Simulation summary

Pt2CuZn (I4/mmm); DFT-PBEsol (remark: without LO-TO splitting); highest optical phonon frequency at Γ: 225 cm^-1
CdCu2Sc4Zn (R-3m); DFT (LDA); atomic volume: 17.2 Å3/atom
Al4MgSr (F-43m); HSE12s; calculated VBM–CBM gap: 0.00 eV
Co5CuPt (I4mm); DFT-PBEsol; magnetization M: 1.21 μB/atom
CGe (P63/mmc), [0001] axis strained uniaxially by -2.4%; rev-vdW-DF2; atomic volume: 15.7 Å3/atom
Rh7Sn (Fm-3m); PET-OMat-S (machine-learned potential); polycrystalline P-wave velocity: 5.607 km/s; v_t (polycrystal): 3.091 km/s; Debye temperature derived from elastic moduli: 418.6 K
Fe2Ge3Nb2Sc2Si (Cm), +0.75% equibiaxial strain in (100); DFT-r2SCAN; density of electronic states g(E) within roughly 0.2 eV on either side of the Fermi level: 0.652 states/eV per atom; total energy per atom referenced to zero strain: 1.481 meV atom⁻¹; average in-plane stress (tensile positive): 1.947 GPa
Ca2AlNbO6 (C2/m); SevenNet-0 (machine-learned potential) (remark: without LO-TO splitting); highest optical phonon frequency at Γ: 816 cm^-1
InLaS2 (R-3m), -3% equibiaxial strain in (0001); PET-OMat-S (machine-learned potential); atomic volume: 28.2 Å3/atom
Ag3Ni4 (I4/mmm); DFT-r2SCAN; enthalpy of formation: 0.20 eV per atom
BiF5N2 (Immm), +1.5% equibiaxial strain in (100); r²SCAN+D3(BJ); atomic volume: 17.5 Å3/atom
CsPdRbSe2 (C2/m), C2/m-type order, 43% pairs of dissimilar atoms; DFT-PBEsol; atomic volume: 29.9 Å3/atom